- Pb4SnS3Se2 (space group Imm2): DFT (r2SCAN) formation energy -0.62 eV/atom